| crystal | case | method | remark | result |
|---|---|---|---|---|
| decomposition of SiHCl$_{3}$* to SiHCl$_{2}$* + Cl* on Ru/Si-terminated RuSi(110) in the CsCl structure type, preloaded with 14.4 Si/nm² | supercell area of 0.97 nm² | r2SCAN+rVV10//rev-vdW-DF2 | the same calculation in rev-vdW-DF2 missed its lab check on clean surfaces' barriers; the surface itself rearranges | E$_{TS}$ − E$_{IS}$, with the adsorbed reactant as initial state 0.95 eV; activation barrier for the back reaction starting from separately adsorbed products 1.36 eV; transition-state energy relative to the gas-phase reactant 0.52 eV |
| reaction (Cp)* → cyclo[CCHCHCHCH]* + H* on Al/Cu-terminated η2-CuAl(001) (axes b < c < a) | - | RPBE//rev-vdW-DF2 | - | E$_{TS}$ − E$_{IS}$, with the adsorbed reactant as initial state 1.37 eV |
| reaction SiH$_{4}$* → SiH$_{3}$* + H* on Co/Si-terminated CoSi(100) precovered with 1.9 (EtCp) per nm² | supercell area of 1.56 nm² | optB88-vdW//rev-vdW-DF2 | the same calculation in rev-vdW-DF2 missed its lab check on clean surfaces' barriers; it may split as it lands; the saddle has no imaginary mode on a rigid slab; the saddle is mainly another motion than the bond's breaking | E$_{TS}$ − E$_{IS}$, with the adsorbed reactant as initial state 0.14 eV |
| SiH$_{2}$N(CH$_{3}$)$_{2}$–H bond-breaking step SiH$_{3}$N(CH$_{3}$)$_{2}$* → SiH$_{2}$N(CH$_{3}$)$_{2}$* + H* on Si-terminated Mo$_{3}$Si(110) with 3.7 N(CH$_{3}$)$_{2}$ nm⁻² preadsorbed | supercell area of 1.35 nm² | optB88-vdW//rev-vdW-DF2 | the same calculation in rev-vdW-DF2 missed its lab check on clean surfaces' barriers; the layer rearranges into a higher form than its reference, and a lower one may exist; the search may have missed a lower arrangement of the layer | E$_{TS}$ − E$_{IS}$, with the adsorbed reactant as initial state 0.19 eV; transition-state energy relative to that on the clean surface, both referenced to the gas phase 0.79 eV |
| the reaction Al(CH3CH(CH2)CH3)2(EtCp)* → Al(CH3CH(CH2)CH3)2* + (EtCp)* on Al-terminated NiAl(100) | - | r2SCAN+rVV10//rev-vdW-DF2 | the same calculation in rev-vdW-DF2 missed its lab check; a bond is so stretched that an adsorbate may be little more than its pieces; an adsorbate's ring lies on the surface, and has nearly left its metal; the path may not begin at the reactant's pose; further bonds break past the saddle | E$_{TS}$ − E$_{IS}$, with the adsorbed reactant as initial state 0.59 eV |
| elementary step CH$_{2}$N* → CH$_{2}$* + N* at the Co/Si-terminated (110) surface of CoSi$_{2}$ | - | r2SCAN+rVV10//rev-vdW-DF2 | the same calculation in rev-vdW-DF2 missed its lab check | E$_{TS}$ − E$_{IS}$, with the adsorbed reactant as initial state 1.18 eV |
| reaction Al(C2H5)2(Cp)* → Al(C2H5)2* + (Cp)* on Al-terminated Ni2Al3(10-11) | - | rev-vdW-DF2 | this method missed its lab check; an adsorbate's ring lies on the surface, and has nearly left its metal; the barrier may be too low, as DFT didn't follow the whole path | E$_{TS}$ − E$_{IS}$, with the adsorbed reactant as initial state 0.25 eV |
| H transfer from adsorbed CHOH to the Si/Ti-terminated C54-TiSi$_{2}$(131) surface (unit cell with a < b < c) to give HCO* and H* | - | r2SCAN+rVV10//rev-vdW-DF2 | the same calculation in rev-vdW-DF2 missed its lab check | E$_{TS}$ − E$_{IS}$, with the adsorbed reactant as initial state 0.60 eV |
| the reaction HCOOH* → COOH* + H* on Ir(111) precovered with 3.9 CO per nm² | 1.03 nm² cell | r2SCAN+rVV10//rev-vdW-DF2 | the same calculation in rev-vdW-DF2 missed its lab check on clean surfaces' barriers | E$_{TS}$ − E$_{IS}$, with the adsorbed reactant as initial state 0.75 eV; activation barrier for the back reaction starting from separately adsorbed products 1.39 eV; transition-state energy relative to that on the clean surface, both referenced to the gas phase 0.13 eV |
| TiBr* → Ti* + Br* on Al$_{3}$Ti(110), Al termination, Al(CH$_{3}$) precoverage 5.7 nm⁻² | supercell area of 1.4 nm² | r2SCAN+rVV10//rev-vdW-DF2 | the same calculation in rev-vdW-DF2 missed its lab check on clean surfaces' barriers; the layer rearranges into a lower form than its reference; the layer has a lower arrangement that the search missed; the barrier may be too high, as the path starts above the reactants' lowest state; the saddle has no imaginary mode on a rigid slab; counts from the reactant's rearranged layer; the top may be too high, as its layer is in a higher form than the reactant's; the search may have missed a lower arrangement of the layer | E$_{TS}$ − E$_{IS}$, with the adsorbed reactant as initial state 1.55 eV |
| the reaction Ru(Me-amd)2(CO)2* → Ru(CH3NC(CH3)NCH2)(Me-amd)(CO)2* + H* on Ru(0001) precovered with 4.4 C2H5 per nm² | 1.59 nm² cell, Me-amd: N,N'-dimethylacetamidinate | RPBE//rev-vdW-DF2 | the layer rearranges into a higher form than its reference, and a lower one may exist; the search may have missed a lower arrangement of the layer; the reactant is unbound in this method, so this means little | E$_{TS}$ − E$_{IS}$, with the adsorbed reactant as initial state 0.50 eV |
| reaction Ni(tmeda)* → Ni* + tmeda* on Ni/Si-terminated NiSi(010) (axes b < a < c) | tmeda: tetramethylethylenediamine | r2SCAN+rVV10//rev-vdW-DF2 | the same calculation in rev-vdW-DF2 missed its lab check | E$_{TS}$ − E$_{IS}$, with the adsorbed reactant as initial state 0.75 eV |
| COOH* → CO$_{2}$* + H* on the Al-terminated D0₂₃ ZrAl$_{3}$(110) surface | - | RPBE//rev-vdW-DF2 | - | E$_{TS}$ − E$_{IS}$, with the adsorbed reactant as initial state 1.39 eV |
| the reaction Al(N(CH3)2)3* → Al(N(CH3)2)2* + N(CH3)2* on Al/Sc-terminated Al3Sc(111) precovered with 5.4 I per nm² | 2.03 nm² cell | r2SCAN+rVV10//rev-vdW-DF2 | the same calculation in rev-vdW-DF2 missed its lab check on clean surfaces' barriers; the surface itself rearranges | E$_{TS}$ − E$_{IS}$, with the adsorbed reactant as initial state 1.08 eV |
| surface reaction MoO$_{2}$I$_{2}$_ads → MoOI$_{2}$_ads + O_ads on Mo(110) with 5.3 × 10¹⁴ cm⁻² of preadsorbed I | supercell area of 1.12 nm² | r2SCAN+rVV10//rev-vdW-DF2 | the same calculation in rev-vdW-DF2 missed its lab check on clean surfaces' barriers; the layer rearranges into a higher form than its reference, and a lower one may exist; the barrier may be too high, as the path starts above the reactants' lowest state | E$_{TS}$ − E$_{IS}$, with the adsorbed reactant as initial state 1.08 eV |
| reaction Si$_{2}$Cl$_{6}$* → SiCl$_{2}$SiCl$_{3}$* + Cl* on Ni-terminated δ-Ni$_{2}$Si(100) (axes b < a < c) precovered with 13.4 Si per nm² | supercell area of 1.05 nm² | RPBE//rev-vdW-DF2 | the saddle is mainly another motion than the bond's breaking; the reactant is unbound in this method, so this means little | E$_{TS}$ − E$_{IS}$, with the adsorbed reactant as initial state 0.85 eV |